Crystal & Space group & Case & Functional & Remark & Result \\
\hline
RuTi & Pm-3m & O migration by the interstitial mechanism & r2SCAN & not checked against measurements & activation barrier for 3D migration neglecting zero-point vibrational energy 1.86 eV; 3D migration energy barrier E$_m$ with zero-point correction 1.85 eV \\
SrZrO$_3$/BaZrO$_3$ superlattice (perovskite structure, (110) orientation) & - & P42/nmc phase, 1/1 cation-layer periodicity, no external stress & r2SCAN+rVV10 & not checked against measurements & fraction of O character at the top of the valence band 0.97; normalised weight w_Zr at the conduction band edge 0.87; normalised weight w_Sr at the conduction band edge 0.06 \\
aqueous cleavage of the In-O bond of In(OH)2(H2O)-OGa(OH)2(H2O) (a cluster model of an oxide of In, Ga, Zn or Sn, such as IGZO or ITO) by oxalic acid & - & 3 extra explicit H2O, [etchant] = 1 M, incoming ligand coordinates to the metal first & PBE0-D3(BJ)/SMD//B3LYP-D4 & this method missed its lab check; the change with temperature is unreliable; the metal has fewer neighbors than in many solids, so may react far more easily than its film; the metal may hold too few waters; ωB97M-V's barriers on metals are below measured ones; forms with a further bridge, which can be much lower, were left out & log10 of the Eyring rate constant per bond (s⁻¹) at 80 °C and 1 M etchant 6.0 \\
surface step Cu(CF$_3$C(O)CC(CF$_3$)O)* → Cu* + CF$_3$C(O)CC(CF$_3$)O* on the Al/Cu-terminated η2-CuAl(001) surface (axes b < c < a) & - & - & harmonic transition-state theory on optB88-vdW//rev-vdW-DF2 & the same calculation in rev-vdW-DF2 missed its lab check on barriers; an earlier saddle may be higher & log10 of the forward rate coefficient in s⁻¹ at 200 °C 10.1; log10 of the forward rate coefficient in s⁻¹ at 300 °C 10.5; log10 of the forward rate coefficient in s⁻¹ at 400 °C 10.8; 300 °C reverse rate constant per site at unit coverages, log10(k/s⁻¹) 8.6 \\
bixbyite In2O3 & Ia-3 & C on O's site next to F on O's site, charge 0, spin 1/2, about C1 symmetry, nucleus: In with 5 O at 2.18 to 2.21 Å and 1 C at 2.33 Å, 2.33 Å from the atom with the most spin & HSE06 & this charge is never the stable one; the isotropic part lacks core polarization & isotropic hyperfine coupling constant a$_{iso}$ for ¹¹⁵In 380 MHz; anisotropic ¹¹⁵In hyperfine interaction constant b (A∥ = a + 2b) 38.1 MHz \\
ZrSi$_2$ & Cmcm & Mn diffusing interstitially, lattice parameters ordered b > a > c & r2SCAN & not checked against measurements & E$_m$ in the (010) plane 3.46 eV; upper-bound activation energy for migration in three dimensions 5.61 eV; solution energy at the highest saddle point, relative to bulk Mn 3.20 eV \\
MeOH adsorbed on α-quartz SiO2(0001) with 9.7 F per nm² & - & 0.70 intact molecules per nm² & ωB97M-V//r2SCAN+rVV10 & not checked against measurements & adsorbate binding energy E$_b$ (more negative = stronger binding) -0.46 eV \\
Ru(0001) surface with a (2×2) overlayer of O in hcp hollows at 0.25 ML coverage & - & band of the antisymmetric Ti-O stretch of O bonded to three Ru and Ti (mixed with the Ru-O stretch of O bonded to three Ru and Ti; symmetric Ti-N stretch of N bonded to two C and Ti; one mode per cell) at the reacting site after the step Ti(NMe2)4 → Ti(NMe2)3* + NMe2*, cell area 1.0 nm² & PBEsol & the product may have lower forms & avg. bond length (stretching bonds) 1.955 Å \\
single Co adatom on Rh(111) covered by one pseudomorphic Cu layer & - & - & transition-state theory on r2SCAN+rVV10 with PBEsol's prefactor & not checked against measurements; the slab's magnetism may be an artefact; the added element's arrangement is assumed; the prefactor is assumed, and may be tenfold off & per-path rate constant for adatom exchange with a surface atom at 25 °C 5600 s⁻¹; per-path rate constant for adatom exchange with a surface atom at 100 °C 310000 s⁻¹; per-path rate constant for adatom exchange with a surface atom at 250 °C 3.1e+07 s⁻¹; per-path rate constant for adatom exchange with a surface atom at 400 °C 4e+08 s⁻¹ \\
clean Ir(100) surface after uptake of 6.8 O atoms/nm² & - & removal of one surface atom as Ir(g), 1.18 nm² surface cell & RPBE//r2SCAN+rVV10 & not checked against measurements; an upper bound & energy required for removal at the least strongly held site found, any ligands being taken from the surface 7.05 eV \\
amorphous ternary oxide containing indium and gallium in a mole ratio of 2 to 1 & - & O atom (neighbours In at 2.08 Å (which has 5 O), In at 2.10 Å (6 O), In at 2.24 Å (6 O); 2.49 Å from the defect) at an O vacancy (charge 0; the missing O was bonded to 4 In; nearest metals In at 1.9 Å, In at 2.1 Å, In at 2.2 Å, In at 2.6 Å and In at 3.6 Å), 1 eV smearing, energy calibration from the experimental ZnO peak position & r2SCAN with a full core hole & such values missed their lab check; a learned potential made the glass; it may ionize in a larger cell & photon energy at which the O K-edge absorption cross section first reaches 0.25 Mb 531.22 eV; intensity-weighted mean energy of the O K-edge absorption (528–548 eV) 538.26 eV; X-ray absorption peak energy E$_p$ (O K edge, 1st of 3 peaks) 532.7 eV; absorption peak position E$_{peak}$ at the O K edge (peak 2 of 3) 535.5 eV; O K-edge absorption peak energy (3rd of 3 peaks) 538.5 eV \\
amorphous Ga-Zn oxide (Ga:Zn = 2:1) & - & O atom (bonded to 2 Ga and 1 Zn; 3.10 Å from the defect) at an O vacancy holding one H (charge +1; as H on metal; the missing O was bonded to 2 Ga and 2 Zn; nearest metals Ga at 2.2 Å, Zn at 2.4 Å, Ga at 2.4 Å, Zn at 2.6 Å and Ga at 3.5 Å) & r2SCAN & not checked against measurements; a learned potential made the glass; without the cell's charged background, about 0.2 eV higher per unit of positive charge; with the core hole its sign may differ & initial-state oxygen 1s core-electron binding energy minus its mean value in the film without defects 0.22 eV; O 1s BE shift (initial state only, same atom, defective minus pristine) 0.44 eV \\
C dangling bond back-bonded to three Si atoms near the interface of SiO$_2$ on the polar (0001) and (000-1) faces of 4H-SiC & - & 0.8 Å into the 4H-SiC from interface 2, the C face, (000-1), of 4H-SiC against SiO2, total charge 0, reaction: C• + H2S → C-SH + H & LC-ωPBE & one path at one site in one model; the bonds that change differ from those named; the end is hardly a minimum; not checked against measurements & relative energy of the final state (zero: separated neutral dangling bond and H$_2$S gas molecule) 2.66 eV \\
amorphous InGaZnO$_4$ generated with a cooling rate of 3 K/ps & - & O atom (bonded to 1 In, 1 Ga and 1 Zn; 2.86 Å from the defect) at interstitial H (charge -1; as H on metal; nearest metals In at 1.8 Å, Zn at 2.5 Å, Ga at 2.9 Å, In at 3.1 Å and Ga at 3.1 Å) & r2SCAN & such values missed their lab check; a learned potential made the glass; usually not the lowest form at this charge; includes a lasting rearrangement of the glass & ¹⁷O quadrupole coupling C_Q (eQV_zz/h) -3.68 MHz; EFG asymmetry parameter η 0.78 \\
Pca2_1 ZrO$_2$:(Y,Gd) with 3.12% Y and 3.12% Gd on the cation sublattice and 1.56% charge-compensating V_O on the O sublattice & - & cell and ions relaxed to zero stress, single Zr$_{30}$YGdO$_{63}$ SQS cell, single-domain state, 1 along the long axis, 3 along P measured from the fluorite phase & r2SCAN+rVV10 & - & frozen-ion piezoelectric constant e33 0.61 C/m²; ion-relaxation contribution to e33 -2.20 C/m²; C33 at fixed internal atomic coordinates 415 GPa \\
SiCl$_2$ on Si-terminated Mo$_3$Si(110) with 14.8 F atoms per nm² preadsorbed & - & surface cell area 1.35 nm² & optB88-vdW//rev-vdW-DF2 & the same calculation in rev-vdW-DF2 missed its lab check on clean surfaces; the surface itself rearranges; the layer rearranges into a lower form than its reference; the layer has a lower arrangement that the search missed; may include a further rebuilding of the surface & adsorption energy ΔE$_{ads}$ (exothermic negative) -1.61 eV \\
reaction of GaF$_3$ with PH$_3$ to form Ga(PH$_2$)F$_2$ and HF in the gas phase & - & - & r2SCAN-D4//ωB97X-D3(BJ) & - & enthalpy change from reactants to products at 298 K 9.9 kJ/mol \\
silicon (100) surface in the 2×1 reconstruction with one fluorine atom bonded to each dimer atom & - & surface F atom (bonded to Si, and to Al of the adsorbate; 0.1 Å above the adsorbate-free surface's top heavy atom) beside reacted AlEt3 (split into C4H10AlF (with F from the slab, on F) and C2H5 (on Si)), surface coverage 0.85 nm⁻² & HSE06 ΔSCF on r2SCAN+rVV10 geometries & its lab check passed, but had no case like this; other products may be lower & F 1s binding energy (referenced to the vacuum level of the adsorbate-free surface, calibrated to one measured line) 692.86 eV \\
(2×1) O overlayer of 0.5 ML coverage on Mo(110), O in threefold hollows & - & one impact of a neutral 50 eV Ar atom, target at 0 K, bombarded at normal incidence, line of incidence 0.72 Å from O (1.1 Å above the surface) and 0.97 Å from Mo (0.1 Å deep), depth zero at the highest host atom, negative on the vacuum side & r2SCAN molecular dynamics & one trajectory, not a mean & E$_{kin}$ of the slab at 41.2 fs 30.57 eV; E$_{kin}$ of the slab at 52.5 fs 20.96 eV; E$_{kin}$ of the slab at 63 fs 23.53 eV; E$_{kin}$ of the slab at 85.4 fs 20.43 eV; E$_{kin}$ of the slab at 96.5 fs 14.38 eV; E$_{kin}$ of the slab at 137.5 fs 10.87 eV \\
amorphous Hf2Si2O5N2 & - & reaction Si-N + HCl → Si-Cl + H-N of one molecule with one Si-N bond, at one 1.72 Å bond picked as typical, with the attacked Si bonded to 2 O and 2 N, and the leaving N to 3 Si at angles of 109° and 128° to the bond & r2SCAN+rVV10 & barely checked against measurements; a learned potential made the glass; other bonds change too; probably about 0.2 eV too low, to judge by coupled cluster on molecules; the search is unsure in glasses with a metal; includes the molecule's move from another atom, where it may react more easily; the attacked bond doesn't fully break & reaction barrier measured from the molecule's most stable state beside the bond 0.19 eV \\
diamond-cubic Ge & - & nearest-neighbor $\mathrm{Al_{Ge}}$–$\mathrm{S_{Ge}}$ pair, spin-polarized, total moment 0 μB at charge state +1 and 1 μB at charge state 0 & DD-r2SCAN + one-dimensional multiphonon theory with HSE06 coupling & depends on the cell's size; from an extrapolated curve; other routes probably dominate; such values missed their lab check badly, and real capture can be far faster & direct nonradiative multiphonon electron capture cross section at T = 300 K, initial charge state +1 2.4e-18 cm² \\
TiN & Fm-3m & ordered alloy with P on 1 of 8 N sites, neutral Ti8N7P cell of symmetry Fm-3m, in tension along [100], other stresses relaxed & r2SCAN & - & relative change in volume ΔV/V$_0$ under 15% tensile strain 10.1 %; relative change in volume ΔV/V$_0$ under 17.5% tensile strain 11.8 %; relative change in volume ΔV/V$_0$ under 20% tensile strain 13.6 % \\
amorphous ZrSiO$_4$ with one added Ni atom & - & mean of per-cell minimum-energy sites & r2SCAN+rVV10 on r2SCAN geometries & not checked against measurements; a learned potential made the glass & E(+/2+) - E$_{VBM}$ 2.54 eV; E(0/+) - E$_{VBM}$ 3.13 eV \\
short-circuited TiN(111)/wz-Al$_{0.67}$Sc$_{0.33}$N(0001)/TiN(111) heterostructure with each electrode terminated by its Ti plane & - & 8 cation planes thick, ordered alloy with zigzag chains of the rarer cation, rock-salt TiN strained to fit the film, single domain, with Ga in place of all the outermost cations at its top interface, polarized toward the top interface & PBEsol on r2SCAN+rVV10 geometries & the same calculation in HSE06 missed its lab check; the electrode is strained by up to 5.6%; an interface reacted & electron injection barrier at the electrode from which the polarization points away 0.35 eV; electron injection barrier at the electrode to which the polarization points 0.42 eV; hole Schottky barrier height with polarization pointing away from the interface 2.38 eV; hole injection barrier at the electrode to which the polarization points 2.32 eV \\